Computed values

| crystal | symmetry | system | functional | result |
|---|---|---|---|---|
| KNa2Li6Sb3 | Immm, orthorhombic | - | DFT-r2SCAN | magnetic moment 0.0 μB/atom |
| Ti2Pt3AuAl14 | I4mm, tetragonal | - | DFT-r2SCAN | magnetic moment 0.0 μB/atom |
| Zr2CN | P63/mmc, hexagonal | (10-10) facet | DFT-r2SCAN | surface energy 1.8 J/m2 |
| PtTe5 | P2/m | - | r2SCAN+rVV10 | G 26 GPa; E-modulus 64 GPa |